First-principles data

compound, symmetry, case, theory, remark, result
Hf3S4Se2, -, "nanosheet, biaxial strain ε_∥ = -0.75%", PET-OMAD-S+D3(BJ) (machine-learned potential), -, "energy relative to the unstrained structure 1.099 meV/atom; average in-plane stress σ_2D (+ tensile, − compressive) -0.635 N/m"
ordered MnZr0.5Ti0.5O3, R3, "(0001) biaxial strain, ε_∥ = +3.6%, ε_⊥ = 0", MACE-MPA-0 (machine-learned potential), not the ground state, energy relative to the unstrained structure 36.42 meV/atom; mean biaxial stress (tension positive) 12.00 GPa
FeCoMn2, F-43m, +2% biaxial strain in the (111) plane, MEAM (force field), -, energy relative to the unstrained structure 9.571 meV/atom; mean biaxial stress (tension positive) 6.336 GPa
β-Ge2Mo, I4/mmm, +0.5% biaxial strain parallel to (001), CHGNet 0.3.0 (machine-learned potential), -, energy relative to the unstrained structure 0.370 meV/atom; mean biaxial stress (tension positive) 0.841 GPa
rock-salt NZr, Fm-3m, uniaxial strain ∥ [001]: +2.25%, PET-OMAD-S (machine-learned potential), -, energy relative to the unstrained structure 8.396 meV/atom; uniaxial tensile stress (negative in compression) 9.745 GPa
NbMoNi4Al2, P4/mmm, +4.5% shear strain between [001] and [100], PET-OMat-S (machine-learned potential), -, energy relative to the unstrained structure 6.335 meV/atom; shear component of the stress tensor 3.438 GPa
ordered Mo0.5W0.5S2, P-6m2, -2% biaxial strain parallel to (0001), PBE+D3(BJ), -, energy relative to the unstrained structure 13.64 meV/atom; mean biaxial stress (tension positive) -6.329 GPa
Al2NP, P3m1, -1.5% biaxial strain in the (0001) plane, PET-OMat-S (machine-learned potential), -, energy relative to the unstrained structure 3.948 meV/atom; mean biaxial stress (tension positive) -2.864 GPa